DFT results

Crystal  Space group  Method  E_form [eV atom⁻¹]
K3BiPu2O9  Cm  r2SCAN  -2.31
ScPd₂Al₃  P6/mmm, #191  r2SCAN  -0.80
C₁₂H₁₈BrNO₃  P2₁, #4  r²SCAN+rVV10  -0.27
Ca₃TaAs₃O  Pnma, #62  r2SCAN  -1.67